First-principles data

Q: What does ωB97M-V//PBE0-D3(BJ) give for the gas-phase reaction InH2(NHMe) → InH2 + NHMe (remark: not checked against measurements)?
A: The reaction enthalpy for bond cleavage at 298 K is 291.8 kJ mol⁻¹, the Gibbs free energy of reaction at 298 K and 1 bar is 244 kJ mol⁻¹, the Gibbs free energy of reaction at 500 K and 1 bar is 211 kJ mol⁻¹ and the Gibbs free energy of reaction at 700 K and 1 bar is 179 kJ mol⁻¹.

Q: What does PBE0-D3(BJ) give for the gas-phase reaction Mn(guan)2 → Mn(guan) + guan (guan: N,N'-diisopropyl-2-dimethylamidoguanidinato) (remark: not checked against measurements)?
A: The reaction enthalpy for bond cleavage at 298 K is 375.0 kJ mol⁻¹ and the molar reaction entropy Δ_rS_m at 298 K and 1 bar is 226 J/(mol K).

Task: estimate the r²SCAN-D4//PBE0-D3(BJ) result for the gas-phase reaction In(NMe2)2 → In(NMe2) + NMe2 (remark: not checked against measurements).
Answer: reaction enthalpy for bond cleavage at 298 K 72.2 kJ mol⁻¹

Q: What does ωB97M(2)//PBE0-D3(BJ) give for the gas-phase reaction MoCp2H2 → MoCp2H + H (remark: not checked against measurements)?
A: The reaction enthalpy for bond cleavage at 298 K is 290.4 kJ mol⁻¹.

Task: estimate the ωB97M-V//PBE0-D3(BJ) result for the gas-phase reaction Pt(CO)3(py) → Pt(CO)3 + pyridine (py: pyridine) (remark: not checked against measurements).
Answer: reaction enthalpy for bond cleavage at 298 K 20.3 kJ mol⁻¹, Gibbs free energy of reaction at 298 K and 1 bar -21 kJ mol⁻¹, Gibbs free energy of reaction at 500 K and 1 bar -52 kJ mol⁻¹ and Gibbs free energy of reaction at 700 K and 1 bar -84 kJ mol⁻¹

Q: What does ωB97M-V//PBE0-D3(BJ) give for the gas-phase reaction AlMe2Cl(PMe3) → AlMe2Cl + PMe3 (remark: this method missed its lab check)?
A: The reaction enthalpy for bond cleavage at 298 K is 100.7 kJ mol⁻¹, the Gibbs free energy of reaction at 298 K and 1 bar is 52 kJ mol⁻¹, the Gibbs free energy of reaction at 500 K and 1 bar is 18 kJ mol⁻¹ and the Gibbs free energy of reaction at 700 K and 1 bar is -15 kJ mol⁻¹.

Task: estimate the ωB97M-V//PBE0-D3(BJ) result for the gas-phase reaction Ti(C5Me5)(NEt2)3 → Ti(C5Me5)(NEt2)2 + NEt2 (remark: not checked against measurements).
Answer: reaction enthalpy for bond cleavage at 298 K 229.1 kJ mol⁻¹, Gibbs free energy of reaction at 298 K and 1 bar 153 kJ mol⁻¹, Gibbs free energy of reaction at 500 K and 1 bar 105 kJ mol⁻¹ and Gibbs free energy of reaction at 700 K and 1 bar 58 kJ mol⁻¹

Task: estimate the ωB97M(2)//PBE0-D3(BJ) result for the gas-phase reaction Ti(CF3)(OMe)3 → Ti(CF3)(OMe)2 + OMe (remark: not checked against measurements; a species has a lower, rearranged form).
Answer: reaction enthalpy for bond cleavage at 298 K 407.5 kJ mol⁻¹